DFT (PBEsol) gives Ni substituting for Si at the asymmetric 104° grain boundary (2 -3 5)/(-1 0 -1) in MnP-type NiSi (lowest arrangement found, 6.33 antisite atoms per nm²) (remark: not checked against measurements; may depend on the cell's size) a total segregation energy divided by the number of antisite atoms (from substitutional sites in bulk NiSi, negative if bound) of -1.33 eV.